Formula	Space group	Method	Enthalpy of formation [eV/atom]
Hf2ZrBC2	P3m1	PBE	-0.8